Calculated properties

formula & space group & system & theory & remark & N(E) within ~0.4 eV of E$_{F}$ [states/eV per atom] \\
\hline
Ag$_{7}$Al & #2 & neutral nitrogen in an interstitial position, calculated in a cell of 24 atoms & HSEsol & - & 0.225 \\
Ir$_{3}$Rh$_{3}$Ti$_{2}$ & #47 & - & DFT-PBEsol & - & 0.786 \\
SrInB$_{2}$O$_{6}$ & #148 & neutral strontium vacancy, calculated in a cell of 40 atoms & DFT-PBEsol & doubtful: the average over energy may be far from the value at the Fermi level itself, and can even change the other way & 0.578 \\
Sn5Ge7 & P2 & neutral Ge vacancy (site 4 of 4), 24-atom cell & vdW-DF-C09 & - & 0.262 \\